Calculated properties

SiH2I2 adsorbed on hydroxylated anatase TiO2(001), with 4.7 terminal OH per nm², coverage 0.78 per nm², intact by HSE06-D3//r2SCAN+rVV10 (remark: not checked against measurements; the real surface's reconstruction is left out; at best metastable, as a reacted form is lower in r2SCAN+rVV10) → adsorption energy (negative if bound) -0.84 eV
H2O/hydroxylated m-HfO2(-111), OH density 2.3 nm⁻² terminal and 2.3 nm⁻² bridging, molecular adsorption, coverage 0.76 nm⁻² by rev-vdW-DF2//r2SCAN+rVV10 (remark: not checked against measurements) → adsorption energy (negative if bound) -1.23 eV
SiMe3(NMe2) adsorbed on α-cristobalite SiO2(101) with 4.9 single silanols per nm², molecular adsorption, coverage 0.61 nm⁻² by RPA@PBEsol//r2SCAN+rVV10 (remark: not checked against measurements) → adsorption energy (negative if bound) -0.77 eV
(CH3)3CNH2(ad) on a Ru(0001) slab preloaded with 2.5 acac ligands per nm², 1.59 nm² cell, acac: acetylacetonate by rev-vdW-DF2 (remark: this method missed its lab check on clean surfaces) → adsorption energy (negative if bound) -0.91 eV
CH3Br adsorbed on the Si-terminated (10-11) surface of hexagonal MoSi2 by rev-vdW-DF2 (remark: this method missed its lab check) → adsorption energy (negative if bound) -0.42 eV, formation energy (against CH4(g), HBr(g) and H2(g)) 0.34 eV
MoCp(CO)2(NO) adsorbed on Mo(110) precovered with 11.4 H per nm², 1.75 nm² cell by optB88-vdW//rev-vdW-DF2 (remark: the same calculation in rev-vdW-DF2 missed its lab check on clean surfaces; an adsorbed state may be short-lived) → adsorption energy (negative if bound) -5.11 eV
SiMe3(OMe) adsorbed on bare Ir(111), molecular adsorption, coverage 0.98 nm⁻² by rev-vdW-DF2 (remark: the same calculation in r2SCAN+rVV10 missed its lab check) → adsorption energy (negative if bound) -0.65 eV
OH on the TiN(111) surface passivated by a complete layer of NH where the next N layer would be, molecular adsorption, coverage 1.08 nm⁻² by r2SCAN+rVV10 (remark: not checked against measurements; an idealized termination; a bond of the surface opens) → adsorption energy (negative if bound) -2.94 eV
adsorbed HI on unpassivated Si(100) with a p(2×2) buckled-dimer reconstruction, molecular adsorption, coverage 0.85 nm⁻² by HSE06-D3//r2SCAN+rVV10 (remark: the same calculation in r2SCAN+rVV10 missed its lab check; at best metastable, as a reacted form is lower in r2SCAN+rVV10) → adsorption energy (negative if bound) -0.35 eV
SiH4 adsorbed on InP(100)-(2×2), ending in P dimers with one H each, coverage 0.72 per nm², intact by r2SCAN+rVV10 (remark: not checked against measurements) → adsorption energy (negative if bound) -0.29 eV
octafluorocyclobutane adsorbed on β-Si3N4(0001) with 6.0 OH and 6.0 NH per nm², coverage 0.67 per nm², intact by HSE06-D3//r2SCAN+rVV10 (remark: not checked against measurements; the surface is metastable, as it has a lower form) → adsorption energy (negative if bound) -0.34 eV
2,3-dimethyl-1,3-butadiene adsorbed on hydroxylated α-Al2O3(0001), with 15.3 bridging OH per nm², molecular adsorption, coverage 0.73 nm⁻² by rev-vdW-DF2//r2SCAN+rVV10 (remark: not checked against measurements) → adsorption energy (negative if bound) -0.65 eV
CO2 adsorbed on Al-terminated θ-CuAl2(001) by RPBE//rev-vdW-DF2 (remark: the same calculation in rev-vdW-DF2 missed its lab check) → adsorption energy (negative if bound) -0.69 eV, formation energy (against H2O(g), CH4(g) and H2(g)) 1.33 eV
CF3 bound to hydroxylated monoclinic ZrO2(-111), areal density of bridging OH 4.5/nm², molecular adsorption, coverage 0.75 nm⁻² by RPBE-D3//r2SCAN+rVV10 (remark: not checked against measurements; the gap nearly closes, so it's sensitive to the cell and method; a bond of the surface opens) → adsorption energy (negative if bound) -1.02 eV
SiMe2(NMe2)2 adsorbed on Si0.5Ge0.5(100), with OH on each dimer's Si and H on its Ge, on alternate sides of the row, molecular adsorption, coverage 0.82 nm⁻² by rev-vdW-DF2//r2SCAN+rVV10 (remark: not checked against measurements; one random arrangement of the alloy) → adsorption energy (negative if bound) -0.87 eV
NH3 adsorbed on the clean InAs(110) surface, molecular adsorption, coverage 0.64 nm⁻² by rev-vdW-DF2//r2SCAN+rVV10 (remark: the same calculation in r2SCAN+rVV10 missed its lab check) → adsorption energy (negative if bound) -0.99 eV
O2 adsorbed on germanium (100)-(2×1) terminated with one H per dimer atom, molecular adsorption, coverage 0.78 nm⁻² by rev-vdW-DF2//r2SCAN+rVV10 (remark: not checked against measurements; at best metastable, as a reacted form is lower in r2SCAN+rVV10; a bond of the surface opens) → adsorption energy (negative if bound) -1.26 eV
SiHMe3 adsorbed on amorphous InGaZnO4 with 6.9 OH per nm², coverage 0.86 per nm², intact by ωB97M-V//r2SCAN+rVV10 (remark: not checked against measurements; one small patch, and a learned potential made the glass; the surface is metastable, as it has a lower form) → adsorption energy (negative if bound) -0.61 eV
GaMe3 adsorbed on hydroxylated rutile SnO2(110), with 4.7 terminal OH and 4.7 bridging OH per nm², molecular adsorption, coverage 0.78 nm⁻² by r2SCAN+rVV10 (remark: not checked against measurements; depends on the slab's thickness) → adsorption energy (negative if bound) -0.87 eV
H2 adsorbed on Al-terminated RuAl(100) precovered with 1.9 tmm per nm², 1.07 nm² cell, tmm: trimethylenemethane by r2SCAN+rVV10//rev-vdW-DF2 (remark: the same calculation in rev-vdW-DF2 missed its lab check on clean surfaces) → adsorption energy (negative if bound) -0.06 eV, change in adsorption energy from the clean surface (positive if weaker) -0.02 eV
tricarbonyl(1,3-cyclohexadiene)ruthenium adsorbed on bare β-Mo2N(001), molecular adsorption, coverage 0.69 nm⁻² by r2SCAN+rVV10 (remark: this method missed its lab check; the surface is metastable, as it has a lower form; at best metastable, as a reacted form is lower in r2SCAN+rVV10) → adsorption energy (negative if bound) -3.64 eV
H2O on Rh(111) with 6.0 preadsorbed Cl atoms per nm², 1.01 nm² surface supercell by rev-vdW-DF2 (remark: this method missed its lab check on clean surfaces) → adsorption energy (negative if bound) -0.66 eV, change in adsorption energy from the clean surface (positive if weaker) -0.16 eV
SiHF3 adsorbed on the Si-terminated NbSi2(10-12) surface by RPBE//rev-vdW-DF2 (remark: the same calculation in rev-vdW-DF2 missed its lab check; some starts fell apart, so it may be short-lived) → adsorption energy (negative if bound) 0.07 eV, formation energy (against HF(g), SiH4(g) and H2(g)) -3.45 eV
cyclo[CH(SiCl3)CHCHCHCH] adsorbed on Si-terminated C49-TiSi2(021) (axes a < c < b) by rev-vdW-DF2 (remark: this method missed its lab check) → adsorption energy (negative if bound) -1.21 eV, formation energy (against HCl(g), SiH4(g), CH4(g) and H2(g)) 2.23 eV